Task: estimate the LAK on r2SCAN geometries result for an O atom (bonded to 2 Ga and 2 Zn at 1.85 to 2.13 Å) in amorphous InGaZnO<sub>4</sub> cooled from the melt at 3 K/ps (sample 5, generated by quenching, no defect introduced) (remark: such values missed their lab check; a learned potential made the glass).
Answer: ¹⁷O QCC (C_Q) -3.23 MHz